Simulation summary

* bare Mo(110), surface Mo atom (bonded to 10 Mo, and to C of the adsorbate; level with the adsorbate-free surface's top heavy atom; one of 2 alike) beside intact adsorbed pyridine, coverage 0.89 per nm²: r2SCAN ΔSCF on r2SCAN+rVV10 geometries (remark: its lab check passed, but had no case like this) Fermi-referenced Mo 3d5/2 XPS binding energy calibrated to a single measured peak 227.68 eV, Mo 3d5/2 core-level shift with respect to the substrate line -0.22 eV, Mo 3d5/2 initial-state shift vs. the substrate line -0.11 eV, final-state component of the Mo 3d5/2 CLS (referenced to the substrate line) -0.11 eV